Formula & Case & Functional & Remark & Ga 2p3/2 binding energy (referenced to the vacuum level of the adsorbate-free surface, calibrated to one measured line) [eV] \\
\hline
pristine surface of amorphous InGaZnO4 & surface Ga atom (bonded to 4 O, and to O of the adsorbate; 1.6 Å below the adsorbate-free surface's top heavy atom) beside reacted H2O (split into OH (on Ga and In) and H (on O)), coverage 0.86 per nm² & HSE06 ΔSCF on r²SCAN+rVV10 geometries & its lab check passed, but had no case like this; one small patch, and a learned potential made the glass; its calibration, in a metal, may not carry over; other products may be lower & 1124.23 \\